{"formula": "Zn3SSeTe", "sg": "Pm", "case": "neutral S vacancy (site 2 of 2), 24-atom cell", "xc": "DD-RSH-CAM", "computed widest gap near the Fermi level [eV]": 1.812, "computed gap between filled and empty levels [eV]": 1.812}
{"formula": "VIn₂AlO₆", "sg": "R3", "xc": "r2SCAN+rVV10", "remark": "doubtful", "computed widest gap near the Fermi level [eV]": 2.012}
{"formula": "ZnCrPO₅", "sg": "P1̄", "case": "neutral lithium interstitial defect, supercell size: 32 atoms", "xc": "r2SCANh", "computed widest gap near the Fermi level [eV]": 1.880, "computed gap between filled and empty levels [eV]": 0.274, "net spin moment of the cell [μB]": 1, "largest spin moment on one atom [μB]": 3.101}
{"formula": "spinel zinc gallate", "case": "substitutional sodium impurity at the zinc site, sublattice concentration 1/8", "xc": "HSE06", "computed widest gap near the Fermi level [eV]": 4.246, "computed gap between filled and empty levels [eV]": 0.000, "net spin moment of the cell [μB]": 1, "largest spin moment on one atom [μB]": 0.103}
{"formula": "ordered Y₃Sc₀.₅Al₀.₅N₄", "sg": "R3̄m", "case": "neutral aluminum antisite on the nitrogen site (site 2 of 4), supercell size: 48 atoms", "xc": "HSE06", "remark": "doubtful: the moment doesn't fit the electron count, so bands are partly filled on this k-mesh", "computed widest gap near the Fermi level [eV]": 0.397, "computed gap between filled and empty levels [eV]": 0.000, "net spin moment of the cell [μB]": 2.5, "largest spin moment on one atom [μB]": 0.773}
{"formula": "monoclinic lanthanum tantalate", "case": "substitutional strontium impurity at the lanthanum site, sublattice concentration 1/4", "xc": "B3LYP", "computed widest gap near the Fermi level [eV]": 3.223, "computed gap between filled and empty levels [eV]": 2.037, "net spin moment of the cell [μB]": 1, "largest spin moment on one atom [μB]": 0.481}
{"formula": "Ca5CoO6", "sg": "C2/m", "case": "F substituting for O (site 2 of 2), 1 in 18", "xc": "PBEsol", "remark": "doubtful: two programs disagree under PBEsol", "computed widest gap near the Fermi level [eV]": 1.027, "computed gap between filled and empty levels [eV]": 0.000}
{"formula": "α-GeTe", "sg": "R3m", "case": "Ag substituting for Ge, 1 in 16", "xc": "PBEsol", "computed widest gap near the Fermi level [eV]": 0.309, "computed gap between filled and empty levels [eV]": 0.000, "measured": "undoped GeTe (R3m): optical gap = 0.8 eV (crystalline, approximate absorption edge, probably Burstein-shifted above the true gap)"}
{"formula": "aluminum nitride", "case": "substitutional manganese impurity at the aluminum site, sublattice concentration 1/36", "xc": "HSE06", "computed widest gap near the Fermi level [eV]": 2.228, "computed gap between filled and empty levels [eV]": 1.833, "net spin moment of the cell [μB]": 4, "largest spin moment on one atom [μB]": 3.397, "measured": "undoped AlN (hexagonal, P63mc): band gap = 6.28 eV (0 K)"}
{"formula": "AgCuZnSiTe₄", "sg": "I4̄", "xc": "HSE06", "computed widest gap near the Fermi level [eV]": 0.960, "computed gap between filled and empty levels [eV]": 0.960}
{"formula": "MgCd3Zn2O6", "sg": "Cm", "xc": "HSE06", "computed widest gap near the Fermi level [eV]": 1.825, "computed gap between filled and empty levels [eV]": 1.825}
{"formula": "NaLa₂RuO₆", "sg": "P2₁/c", "xc": "optB88-vdW", "remark": "not the ground state", "computed widest gap near the Fermi level [eV]": 0.396, "computed gap between filled and empty levels [eV]": 0.396}